First-principles data

Formula, System, Theory, Remark, E(TS) − E(adsorbed reactants) [eV], TS energy relative to isolated reactants [eV], Transition-state energy relative to the adsorbed products [eV]
low-cristobalite SiO2(101) with 4.9 NH2 per square nanometre, "etch step (*O)3Si(NH2) + HF(g) + HF(g) → (*O)2SiF(NH2) + *OH + HF(g) (HF breaking the Si-O back bond, with a second HF as the proton's relay), 1.63 nm² surface cell", HSE06-D3(BJ)//r2SCAN+rVV10 with a CCSD(T) cluster correction, "r2SCAN+rVV10 missed its lab check on barriers; a higher saddle may lie on the way; the surface is metastable, as it has a lower form", 1.69, 0.41, 0.50